Calculated properties

When an ordered monolayer of the amine C12H27N (R-NH2 → RNH2*, R = dodecyl) on pristine Pd(111) (2-molecule cell, 4.36 molecules/nm²) is calculated with rev-vdW-DF2 (remark: r2SCAN+rVV10's magnetism here may be an artefact), the number of tail bonds in the gauche conformation is 0 per cell, the average number of bonds between adsorbate and surface, N_b is 1 per molecule and the average N(molecule)–Pd(surface) bond distance is 2.20 angstrom.

When an ordered monolayer of the carboxylic acid C12H25NO2 (R-COOH → RCOO* + H*, R = 11-aminoundecyl, H* on a surface anion) on unfunctionalized AlN(10-10) (2-molecule cell, 4.32 molecules/nm²) is calculated with rev-vdW-DF2, the number of tail bonds in the gauche conformation is 0 per cell, the average number of bonds between adsorbate and surface, N_b is 1.5 per molecule and the average O(molecule)–Al(surface) bond distance is 1.84 angstrom.

We ran rev-vdW-DF2 on an ordered monolayer of the alcohol C4H10O (R-OH → RO* + H*, R = butyl, H* on a surface anion) on clean wz-ZnO(10-10) surface (2-molecule cell, 3.98 molecules/nm²) (remark: protons moved, so the layer isn't quite the equation's product) and found that its number of tail bonds in the gauche conformation is 0 per cell, its average number of bonds between adsorbate and surface, N_b is 1 per molecule and its average O(molecule)–Zn(surface) bond distance is 1.98 angstrom.

When an ordered monolayer of the alcohol C18H38O (R-OH → RO* + ½ H2, R = octadecyl) on pristine Ta(110) (1-molecule cell, 4.35 molecules/nm²) is calculated with rev-vdW-DF2, the number of tail bonds in the gauche conformation is 0 per cell, the average number of bonds between adsorbate and surface, N_b is 3 per molecule and the average O(molecule)–Ta(surface) bond distance is 2.23 angstrom.

We ran rev-vdW-DF2 on an ordered monolayer of the sulfonic acid C18H38O3S (R-SO3H → RSO3* + H*, R = octadecyl, H* on a surface anion) on unfunctionalized GaN(10-10) (1-molecule cell, 3.04 molecules/nm²) and found that its number of tail bonds in the gauche conformation is 0 per cell, its average number of bonds between adsorbate and surface, N_b is 2 per molecule and its average O(molecule)–Ga(surface) bond distance is 2.00 angstrom.

We ran rev-vdW-DF2 on an ordered monolayer of the thiol C18H38S (R-SH → RS* + ½ H2, R = octadecyl) on bare WC(0001), ending in W (2-molecule cell, 5.47 molecules/nm²) and found that its number of tail bonds in the gauche conformation is 0 per cell, its average number of bonds between adsorbate and surface, N_b is 3 per molecule and its average S(molecule)–W(surface) bond distance is 2.47 angstrom.

We ran rev-vdW-DF2 on an ordered monolayer of the alcohol C12H26O (R-OH → RO* + H*, R = dodecyl, H* on a surface anion) on rutile GeO2, clean (110) surface (2-molecule cell, 3.74 molecules/nm²) (remark: sensitive to the slab's thickness; protons moved, so the layer isn't quite the equation's product) and found that its number of tail bonds in the gauche conformation is 0 per cell, its average number of bonds between adsorbate and surface, N_b is 1 per molecule and its average O(molecule)–Ge(surface) bond distance is 1.98 angstrom.

We ran rev-vdW-DF2 on an ordered monolayer of the carboxylic acid C12H22O2 (R-COOH → RCOO* + ½ H2, R = undec-10-enyl) on pristine Mo(110) (1-molecule cell, 4.77 molecules/nm²) (remark: a carboxylate has bent over, and binds through its carbon too) and found that its number of tail bonds in the gauche conformation is 0 per cell, its average number of bonds between adsorbate and surface, N_b is 6 per molecule, its average O(molecule)–Mo(surface) bond distance is 2.17 angstrom and its average C(molecule)–Mo(surface) bond distance is 2.45 angstrom.

When an ordered monolayer of the amine C18H39N (R-NH2 → RNH2*, R = octadecyl) on adsorbate-free β-phase Ga2O3(010) (2-molecule cell, 2.91 molecules/nm²) is calculated with rev-vdW-DF2 (remark: includes a rearrangement of the surface), the number of tail bonds in the gauche conformation is 0 per cell, the average number of bonds between adsorbate and surface, N_b is 1 per molecule and the average N(molecule)–Ga(surface) bond distance is 2.04 angstrom.

We ran rev-vdW-DF2 on an ordered monolayer of the phosphonic acid C10H6F17O3P (R-PO(OH)2 → RPO3H* + ½ H2, R = 1H,1H,2H,2H-perfluorodecyl) on pristine Ru(0001) (2-molecule cell, 3.17 molecules/nm²) and found that its number of tail bonds in the gauche conformation is 0 per cell, its average number of bonds between adsorbate and surface, N_b is 3 per molecule and its average O(molecule)–Ru(surface) bond distance is 2.24 angstrom.

We ran rev-vdW-DF2 on an ordered monolayer of the aminosilane C16H34F3NSi (O-H* + R-SiMe2(NMe2) → O-SiMe2R* + HNMe2, R = 12,12,12-trifluorododecyl) on OH-terminated 4H-SiC(0001), one OH per outermost Si atom (1-molecule cell, 2.04 molecules/nm²) (remark: on the hexagonally stacked one of this polytype's two terraces; the reference surface relaxed to a lower form) and found that its number of tail bonds in the gauche conformation is 0 per cell, its average number of bonds between adsorbate and surface, N_b is 1 per molecule and its distance from the adsorbed molecule's Si to the surface O it is bonded to is 1.69 angstrom.

We ran rev-vdW-DF2 on an ordered monolayer of the thiol C6H5F9S (R-SH → RS* + ½ H2, R = 1H,1H,2H,2H-perfluorohexyl) on pristine Pt(111) (1-molecule cell, 3.75 molecules/nm²) and found that its number of tail bonds in the gauche conformation is 0 per cell, its average number of bonds between adsorbate and surface, N_b is 3 per molecule and its average S(molecule)–Pt(surface) bond distance is 2.50 angstrom.